Relaxed structures from a DFT study of Al on Ga's site near the interface of amorphous Al2O3 on amorphous InGaZnO4

They can include metastable forms and reference structures, such as a clean host or a free molecule. Learned potentials proposed many of the starting structures, and made any amorphous part.

A periodic cell (Al105Ga39In40O316Zn40, charge +1, net moment 1 μB), relaxed in HSE06:
540
Lattice="11 11 0 -11 11 0 0 0 25.6374" pbc="T T T"
Al -2.744 14.749 0.031
O -3.422 9.373 0.233
O 7.58 9.472 0.222
O 0.26 9.878 0.23
O 0.271 20.89 0.215
Ga -2.676 3.729 0.286
In 2.604 3.927 0.475
In 2.62 14.97 0.497
O -5.3 7.178 0.64
O 5.717 7.198 0.643
Zn 6.891 11.226 0.642
Zn -7.43 11.513 0.721
Zn 3.511 11.555 0.655
Zn -4.41 10.846 0.811
O -2.007 5.308 1.042
In 3.593 7.503 1.048
In -1.59 20.068 1.044
Ga -5.304 5.303 1.091
In -0.027 6.101 1.134
In -7.406 7.535 1.087
O 1.404 7.682 1.098
In -1.579 9.039 1.081
O -5.151 14.203 1.148
O -2.019 16.17 1.08
Ga -5.297 16.299 1.054
O 1.4 18.69 1.103
O 5.811 14.225 1.177
In -0.007 17.119 1.173
O 3.852 5.384 1.253
O 3.843 16.41 1.321
O -1.947 14.062 1.517
O -1.908 2.672 1.613
Zn 0.005 2.854 1.607
O -7.674 9.738 1.596
O 3.345 9.814 1.569
O 0.204 11.962 1.648
O -7.943 13.205 1.639
O 2.975 13.207 1.633
Zn 0.023 13.88 1.558
O 0.397 0.925 1.719
Zn -9.547 9.625 1.821
Zn 1.475 9.595 1.802
O 0.929 4.443 2.169
O -5.548 11.311 2.232
O 0.874 15.459 2.227
O 5.82 11.29 2.323
O -1.32 7.476 2.521
O 8.824 10.526 2.498
Ga -5.188 13.076 2.543
O -1.333 18.463 2.491
O -2.189 10.439 2.602
Ga 5.842 13.11 2.572
O -4.613 16.555 2.844
O -4.596 5.572 2.871
Zn -2.551 5.756 2.892
Zn -2.579 16.79 2.962
O -6.646 7.705 3.113
O 4.302 7.698 3.054
Ga -0.621 11.251 3.11
Ga 10.383 11.271 3.091
In 4.286 9.875 3.446
Ga -8.123 12.995 3.439
Ga 2.87 13.021 3.445
Zn -2.124 2.852 3.524
O 0.44 9.693 3.473
In -6.712 9.875 3.501
Zn -2.146 13.831 3.505
O 0.407 20.688 3.487
O 1.115 6.688 3.667
O -3.761 12.86 3.661
O 1.095 17.703 3.713
O 7.189 13.043 3.817
Ga 1.39 4.846 3.938
Ga -0.218 7.921 3.94
O -6.353 13.629 3.897
O 4.618 13.668 3.869
Ga -0.245 18.937 3.938
Zn -5.969 15.645 3.988
Zn 5.003 15.702 4.006
Ga 1.322 15.85 4.01
In 7.391 10.902 4.134
O -8.108 11.325 4.136
O 2.911 11.333 4.11
O -1.735 15.53 4.242
O -1.72 4.558 4.256
Zn 2.911 7.1 4.268
In 6.021 7.324 4.26
In -4.922 7.381 4.33
Zn 2.927 18.094 4.29
O 1.678 2.987 4.365
O 6.039 9.377 4.394
O -4.865 9.455 4.351
In -3.406 10.906 4.403
O -0.904 12.505 4.388
O 1.672 13.984 4.402
O -0.864 1.445 4.483
O 3.245 5.162 4.553
O 3.201 16.161 4.582
Zn -9.392 10.139 5.035
Zn 1.628 10.138 5.015
O -3.094 17.896 4.968
O -3.08 6.955 5.109
O -8.002 8.82 5.147
O 3.014 8.809 5.135
O 8.759 10.074 5.508
Ga 5.702 13.398 5.507
O -4.787 15.139 5.502
O 6.169 15.199 5.539
Ga -5.341 13.371 5.567
Zn 0.098 13.751 5.646
Zn 0.135 2.943 5.666
O -0.316 8.073 5.725
O -0.377 19.091 5.729
O 0.86 4.884 5.838
O -2.109 10.165 5.848
O 6.572 11.869 5.934
O 0.805 15.86 5.902
In -2.762 16.005 5.944
In -2.754 5.022 5.964
O -4.364 11.928 6.045
O -5.944 6.845 6.12
O 5.108 6.798 6.112
In 2.777 4.024 6.355
In 2.748 14.982 6.361
In 9.776 11.538 6.502
In -2.35 19.227 6.549
O -6.908 13.297 6.585
O 4.128 13.284 6.572
Zn 0.305 6.494 6.707
In -2.252 8.222 6.704
O -10.167 10.725 6.731
Zn 0.28 17.525 6.713
O 0.967 10.672 6.769
In 3.938 8.263 6.929
O -1.276 2.595 7.031
In -7.113 8.297 6.965
In -1.07 11.387 7.143
Zn -8.297 11.912 7.128
Zn 2.767 11.878 7.093
O -1.274 13.496 7.127
O 1.476 2.54 7.194
O 1.469 13.473 7.18
O -6.822 10.389 7.334
O 4.2 10.351 7.312
Zn -5.384 5.383 7.376
O -1.556 6.249 7.386
Zn -5.363 16.383 7.413
O -1.628 17.313 7.351
O 1.833 7.578 7.588
O 1.724 18.689 7.622
In 6.376 10.812 7.669
O -3.57 4.436 7.794
O -3.959 8.81 7.843
O 7.052 8.799 7.785
In -4.6 10.83 7.785
O -3.568 15.441 7.781
Ga 0.922 9.173 7.875
Ga 0.818 20.302 7.937
O 3.978 4.49 7.983
O 3.967 15.464 7.975
O 8.434 11.415 8.156
O -0.808 8.921 8.465
O -2.63 11.393 8.545
In 8.081 13.556 8.507
Ga 4.405 13.697 8.537
In -2.959 13.577 8.555
Ga -6.649 13.721 8.56
O -4.969 12.922 8.654
O 6.076 12.878 8.653
O -0.866 20.064 8.67
In 0.237 3.025 8.818
In 0.231 14.043 8.783
Zn -2.426 5.496 9.025
O 4.231 8.29 9.034
Zn -2.471 16.563 8.998
O -6.807 8.319 9.062
O 3.337 12.131 9.093
O -7.705 12.178 9.111
Ga -7.128 10.218 9.221
Ga 3.904 10.18 9.207
O -5.108 6.099 9.27
O 5.934 6.085 9.31
O 1.997 9.706 9.343
O -0.102 11.992 9.325
O -9.03 9.769 9.365
O -0.047 1.097 9.546
O -1.566 3.778 9.645
Zn 2.273 7.541 9.578
In 6.313 8.134 9.636
O -1.55 14.857 9.628
Zn 2.246 18.583 9.589
In -4.703 8.122 9.662
O 5.716 10.362 9.806
O -5.36 10.427 9.878
O 1.651 3.921 10.022
In 9.359 10.927 9.997
Zn 1.628 11.498 10.004
O 1.624 14.898 10.02
Ga -1.019 7.956 10.072
Zn -9.35 11.518 10.147
O -2.668 7.067 10.207
O -2.683 18.096 10.232
Ga -1.007 18.926 10.179
Ga 4.706 5.285 10.408
O 0.472 6.954 10.393
O -6.51 14.428 10.387
O 4.486 14.422 10.354
Ga 4.688 16.279 10.364
O 0.479 17.927 10.419
In -1.648 11.251 10.535
Zn 6.133 12.234 10.556
Zn -4.989 12.368 10.572
O 8.081 12.5 10.595
O -3.062 12.791 10.71
O 3.223 6.415 10.789
O 3.194 17.397 10.78
Ga 2.829 3.044 11.212
Ga 2.841 14.008 11.162
O -1.261 9.371 11.292
O -1.251 20.39 11.337
In 1.162 5.346 11.611
O 2.094 12.402 11.606
In 1.211 16.341 11.635
In -1.81 2.836 11.743
O -8.837 12.426 11.719
In -1.853 14.121 11.708
O 3.405 9.358 11.849
O -7.612 9.34 11.851
O -5.571 5.917 12.021
Zn -3.446 6.268 11.961
Ga -6.782 7.504 11.986
Ga 4.231 7.514 12.004
O -5.101 8.462 11.959
O 5.912 8.464 11.991
Zn -3.509 17.393 12
O 5.426 5.927 12.062
O 5.237 12.221 12.238
O -0.058 3.689 12.264
O -5.779 12.22 12.29
O -0.051 14.713 12.308
O -2.886 4.516 12.398
Zn -5.981 10.321 12.35
Zn 5.01 10.327 12.415
O 2.82 4.281 12.535
O -0.908 12.036 12.486
O 2.823 15.203 12.531
O -2.908 15.673 12.486
O -0.876 1.085 12.809
Ga 0.895 12.249 12.967
Ga 0.946 1.266 13.075
Ga -1.201 8.896 13.091
Ga -1.199 19.975 13.144
O -2.703 7.749 13.214
Ga -8.703 9.111 13.342
Ga 2.285 9.111 13.319
O -2.697 18.801 13.261
O 0.544 8.27 13.425
Zn 4.343 15.88 13.426
O 0.544 19.291 13.448
Zn 4.343 4.883 13.471
O 3.257 7.371 13.53
O 3.261 18.342 13.521
O 0.568 5.617 13.653
Ga -5.038 13.027 13.716
Ga 5.931 13.038 13.694
O 0.614 16.626 13.669
Ga -4.316 8.431 13.769
Ga 6.688 8.463 13.814
O -3.175 13.213 13.793
O 7.78 13.182 13.779
O -9.445 10.752 13.92
O 1.499 10.754 13.866
O -5.123 14.825 14.039
O 5.873 14.843 14.029
Al 0.061 3.992 14.051
Al -3.242 4.053 14.061
O -4.729 10.185 14.07
O 6.236 10.209 14.093
Al 0.056 15.02 14.11
Al -3.27 15.104 14.111
O 1.018 2.537 14.348
O 0.844 13.428 14.331
O -1.492 9.976 14.549
O 9.501 9.956 14.646
Al 0.644 6.981 14.663
Al 0.654 17.999 14.676
O -1.552 3.798 14.847
In -1.701 12.084 14.786
In 9.3 12.081 14.809
O -1.582 14.865 14.873
O -3.519 5.573 15.041
O -7.876 9.225 15.116
O 3.08 9.251 15.108
O -3.558 16.609 15.09
O -5.259 7.593 15.217
Al -7.347 7.5 15.331
Al 3.628 7.528 15.342
O 5.734 7.636 15.257
O 4.128 16.685 15.349
O 4.126 5.718 15.362
O -5.65 12.453 15.401
O 5.304 12.462 15.376
O -0.81 7.261 15.6
Al 1.904 10.456 15.614
O -0.787 18.245 15.644
Al -9.034 10.441 15.657
Al -4.803 10.92 15.674
Al 6.173 10.952 15.693
O 3.088 3.415 15.845
Al -5.165 5.672 15.808
O 1.968 6.779 15.758
O 3.053 14.386 15.806
O 1.986 17.776 15.767
Al -5.187 16.733 15.878
Al -1.185 9 16.03
O 0.674 15.255 16.036
Al 1.423 2.53 16.094
O 0.68 4.272 16.119
Al 2.457 5.058 16.103
Al -2.366 6.502 16.064
Al 1.377 13.51 16.069
Al 2.455 16.042 16.076
Al -2.355 17.507 16.075
Al -1.154 19.984 16.105
O -3.162 11.312 16.226
O 7.811 11.337 16.234
O -2.822 8.269 16.343
O -8.742 12.002 16.319
O 2.216 11.995 16.305
O 8.193 8.257 16.387
O 0.446 9.687 16.367
Al -6.388 13.772 16.422
Al 4.585 13.768 16.41
O 0.495 20.666 16.38
O -0.456 1.878 16.476
O -0.515 12.879 16.461
Al -1.157 3.584 16.668
Al -1.216 14.576 16.682
O -5.458 9.745 16.796
O 5.527 9.771 16.819
O -5.262 15.128 16.801
O 5.747 15.1 16.781
Al -4.493 8.207 16.928
Al 6.518 8.245 16.957
O -2.053 5.152 17.197
O 8.09 13.821 17.248
O -2.081 16.156 17.22
O -4.32 6.384 17.349
O -7.018 7.661 17.298
O 3.947 7.685 17.299
O -2.947 13.821 17.26
O -4.363 17.418 17.405
Al -3.709 4.332 17.613
Al -3.729 15.345 17.643
O -8.25 10.167 17.71
O 2.718 10.182 17.719
Al -3.103 12.158 17.776
Al 7.901 12.17 17.786
O 2.513 16.202 17.849
O 2.533 5.223 17.871
Al -6.794 9.308 17.852
Al 4.177 9.329 17.855
O -6.698 12.939 17.93
O 4.278 12.942 17.925
O 1.554 2.581 18.071
Al 0.979 9.593 18.078
Al -8.352 12.054 18.147
Al 2.622 12.057 18.142
O 1.517 13.581 18.051
Al 1.006 20.588 18.086
Al 2.732 6.887 18.344
Al 2.738 17.87 18.317
O -0.666 3.518 18.501
O -0.686 14.52 18.496
O 1.381 18.945 18.547
O -0.807 20.104 18.538
Al -0.103 1.792 18.631
Al 1.159 4.31 18.632
O 1.375 7.961 18.566
O -0.808 9.095 18.556
Al 1.152 15.305 18.647
O -4.276 8.483 18.714
O 6.749 8.525 18.733
O -4.513 11.529 18.651
O 6.483 11.563 18.658
Al -0.122 12.8 18.666
O -10.115 11.209 18.834
O 0.846 11.212 18.841
O -1.687 11.828 18.768
O 9.333 11.816 18.75
O 0.129 5.754 18.896
O 0.119 16.745 18.904
Al -3.787 6.775 19.143
Al -1.53 5.053 19.204
Al -1.547 16.058 19.227
Al -3.787 17.814 19.163
O -3.536 4.754 19.324
O -2.051 6.836 19.324
Al -0.299 7.443 19.275
O -3.536 15.768 19.349
O -2.048 17.848 19.334
Al -0.296 18.445 19.257
Al -5.881 12.507 19.461
Al 5.105 12.527 19.469
O -6.431 9.364 19.643
O 4.549 9.364 19.637
Al -1.502 10.305 19.64
Al 9.48 10.305 19.649
Al -4.605 9.97 19.791
Al 6.377 9.994 19.799
O -7.616 11.871 19.89
O 3.33 11.902 19.887
O 3.479 17.741 19.928
O 3.471 6.748 19.951
O 1.891 4.246 20.342
O 1.89 15.246 20.34
O 0.463 1.913 20.446
O -5.032 6.397 20.363
O 5.96 6.422 20.369
O -5.029 13.848 20.404
O -2.987 10.136 20.49
O 7.993 10.199 20.509
O 0.45 12.927 20.46
O 5.976 13.818 20.452
Al -6.142 7.767 20.732
Al 4.848 7.792 20.742
Al -10.036 11.2 20.72
Al 0.967 11.207 20.727
O -8.943 9.759 20.842
Al 6.161 15.629 20.784
Al -4.844 15.665 20.785
O -1.224 4.704 20.932
O 2.061 9.768 20.855
Al -7.261 10.443 20.946
Al 3.746 10.488 20.945
O -5.355 11.386 20.915
O 5.559 11.374 20.885
O -1.237 15.691 20.948
O 0.116 7.47 21.001
Al 2.956 16.486 21.047
O 0.127 18.5 20.97
Al 2.964 5.476 21.056
O -0.56 10.368 21.081
O -0.56 21.376 21.081
Al 1.318 2.997 21.465
O -4.801 8.805 21.471
O 6.196 8.816 21.462
Al 1.293 14.023 21.483
O 4.388 4.571 21.648
Al -4.405 12.759 21.722
O 4.377 15.588 21.651
Al 0.074 5.767 21.793
Al 1.673 8.165 21.762
Al 6.592 12.679 21.81
Al 0.056 16.808 21.783
Al 1.655 19.174 21.76
O -7.376 8.261 21.989
O 3.613 8.258 22.002
O 1.837 6.276 22.147
Al -3.362 9.566 22.107
Al 7.588 9.648 22.135
O 1.834 17.302 22.131
O 8.262 13.342 22.24
O -3.802 4.839 22.294
O -2.749 13.32 22.25
O -3.822 15.843 22.307
Al -2.111 4.185 22.38
Al -2.125 15.192 22.414
O -9.989 11.454 22.538
O 0.977 11.456 22.545
O -8.299 13.44 22.497
O 2.675 13.457 22.507
O 0.45 3.962 22.622
O 0.454 15.023 22.632
O -7.121 10.921 22.738
O 3.85 10.948 22.758
Al -0.385 10.192 22.853
Al -6.842 14.341 22.903
Al 4.133 14.364 22.908
Al -0.393 21.245 22.869
O -1.921 9.004 22.956
O 9.054 9.122 22.995
O 6.988 11.13 23.01
O -1.195 17.055 23.009
O -1.185 5.899 23.085
O -3.863 11.078 23.084
O -5.404 13.309 23.096
O 5.601 13.401 23.124
O 0.774 8.831 23.268
Al -8.519 11.839 23.309
Al 2.443 11.855 23.311
O 0.751 19.843 23.271
O -5.924 6.495 23.611
O 5.051 6.481 23.597
Al -6.846 7.939 23.62
Al 4.156 7.939 23.625
Al -4.414 5.724 23.7
Al -5.608 10.85 23.665
Al 5.34 10.863 23.721
Al -2.568 12.337 23.748
Al -4.404 16.788 23.7
Al -1.706 18.51 23.746
Al -1.692 7.414 23.757
Al 8.691 12.706 23.856
O -1.087 11.42 24.14
O -1.676 3.519 24.191
O -3.387 7.108 24.175
O -5.6 9.146 24.22
O 5.366 9.157 24.242
O 9.999 11.53 24.174
O -1.707 14.814 24.191
O -3.403 18.193 24.18
Al 0.113 3.905 24.312
Al 0.074 14.94 24.314
O -6.9 14.44 24.668
O 4.062 14.493 24.674
O 2.842 8.056 24.758
O 2.845 19.055 24.757
Al 1.049 8.372 25
O -8.823 11.516 24.974
O 2.096 11.533 24.965
Al -5.275 13.584 25.024
Al 5.717 13.665 25.018
Al 1.053 19.381 25.003
O -4.314 4.585 25.097
Al -4.444 8.144 25.133
O -3.457 13.103 25.083
O -4.264 15.679 25.114
O 1.023 5.099 25.205
O -0.723 7.636 25.225
Al 6.556 8.232 25.179
O -5.75 11.762 25.194
O 5.175 11.831 25.217
O 7.5 12.956 25.176
O -0.744 18.636 25.246
O 0.591 2.544 25.32
O 0.456 13.523 25.264
O 1.018 16.083 25.255
Al 0.359 11.711 25.442
Al 0.454 0.721 25.484
